According to vdW-DF-cx, N substituting for O in rutile GeO2 [P42/mnm] (1 in 16) (remark: doubtful: it includes the strain energy of another functional's geometry) has a substitution energy E_sub of 3.89 eV.
According to PBE+D3(BJ), a Ba dopant on a Sr site (Ba_Sr) in SrIn2P2 [P63/mmc] (substitution level 1/6) (remark: doubtful: it includes the strain energy of another functional's geometry) has a substitution energy E_sub of 0.15 eV.
According to optB88-vdW, Ta substituting for Mo in WMoO6 [P4cc] (1 in 4) (remark: doubtful: it includes the strain energy of another functional's geometry) has a substitution energy E_sub of -1.39 eV.
According to PBE+D3(BJ), a P dopant on a Se site (P_Se) in ordered SnS1.5Se0.5 [Pmc21] (substitution level 1/4) (remark: doubtful) has a substitution energy E_sub of 1.92 eV.
At the PET-MAD-S 1.6 (machine-learned potential) level, Mg substituting for Sr in Ba3SrS4 [Pm-3m] (1 in 4) shows a substitution energy E_sub of 2.69 eV.
At the PET-OMAD-S+D3(BJ) (machine-learned potential) level, a Se dopant on a S site (Se_S) in Ga2CS [R3m] (substitution level 1/7) shows a substitution energy E_sub of 0.73 eV.
At the DFT (PBEsol) level, Ag substituting for Pt in Li2PtH4 [I4/mmm] (1 in 4) shows a substitution energy E_sub of 2.76 eV.
At the DFT (PBE) level, a P dopant on a Si site (P_Si) (site 2 of 2) in 4H-carborundum (+1.2% biaxial strain in the (0001) plane, 1/16 doping) shows a substitution energy E_sub of 2.00 eV.
According to DFT (PBE), a Ti dopant on an Y site (Ti_Y) in LaYAl2O6 [R32] (substitution level 1/4) has a substitution energy E_sub of 3.94 eV.
At the PET-OMat-S (machine-learned potential) level, a Bi dopant on a Zr site (Bi_Zr) in ZrO2 (zirconium oxide) [Ccce] (+2% biaxial strain in the (110) plane, 1/8 doping) (remark: doubtful) shows a substitution energy E_sub of 7.91 eV.
According to DFT (PBE), a Cd dopant on a Ga site (Cd_Ga) in ordered Ga0.5Al0.5As0.5Sb0.5 [Pmm2] (substitution level 1/8) (remark: doubtful) has a substitution energy E_sub of 0.71 eV.
According to PET-OMAD-S (machine-learned potential), a C dopant on a B site (C_B) in Ni2B (dinickel boride) [I4/mcm] (substitution level 1/8) has a substitution energy E_sub of 2.25 eV.
According to DFT (PBEsol), an Al dopant on a Ge site (Al_Ge) (site 3 of 7) in ordered Ge0.875Si0.125 [R3m] (substitution level 1/28) (remark: doubtful) has a substitution energy E_sub of 0.38 eV.
According to SevenNet-0 (machine-learned potential), a Cd dopant on a Ga site (Cd_Ga) (site 2 of 3) in ordered Ga1.5Al0.5O3 [R3] (substitution level 1/12) has a substitution energy E_sub of 3.60 eV.
At the DFT (PBEsol) level, a Hg dopant on an In site (Hg_In) in Sc3InGa2N6 [Cm] (substitution level 1/4) shows a substitution energy E_sub of 3.11 eV.
At the optB88-vdW level, a S dopant on a Bi site (S_Bi) in Tl2SbBi [P4/mmm] (substitution level 1/8) (remark: doubtful: it includes the strain energy of another functional's geometry) shows a substitution energy E_sub of -0.16 eV.